CSi₃ (space group Pmmn, No. 59) / HSE12s / mean density of states in a window of roughly ±0.4 eV centred on EF: 0.035 states/eV per atom
SrPt₃P (space group C2/m, No. 12), potassium-on-strontium substitution (KSr), 1/6 substitution / r2SCAN+rVV10+SOC (remark: doubtful: the cells may differ in a second way, such as a distortion that only some of them made, so their differences needn't come from the stated change) / mean density of states in a window of roughly ±0.4 eV centred on EF: 0.342 states/eV per atom